First-principles data

a Si dangling bond (backed by two Si and one O) near the interface of SiO2 on Si0.75Ge0.25(001) strained to Si (0.7 Å into the Si0.75Ge0.25 from interface 2, total charge 0, reaction: Si• + H2O → Si-OH + H) was studied in DFT-r2SCAN (remark: one path at one site in one model; the bonds that change differ from those named; the released atom ends up bonded, not free; only one step of a longer route, starting from an intermediate; not checked against measurements), where its ETS − E(DB⁰) − E(H2O, gas) equals 0.81 eV.
Within DFT-HSE06, a N3≡Ga• dangling bond near the HfO2/GaN(0001) interface (0.7 Å into the GaN from interface 1, the Ga face, (0001), of GaN against HfO2, total charge 0, reaction: Ga• + H2O → Ga-OH + H) (remark: one path at one site in one model; the released atom ends up bonded, not free; a doubtful saddle; no saddle lies above both ends; more than one step, with one saddle converged; not checked against measurements) is found to have an ETS − E(DB⁰) − E(H2O, gas) of 0.59 eV.